r²SCAN predicts that near-interfacial oxygen vacancy in the Si4O5N2/Si(001) system (0.3 Å into the amorphous Si4O5N2 from interface 1, total charge 0, reaction: Si-Si + NH3 → Si-NH2 + H-Si) (remark: one path at one site in one model; an end point may not be fully relaxed; more than one step, with one saddle converged; not checked against measurements) has a ΔETS vs. neutral site + NH3(g) of 1.83 eV.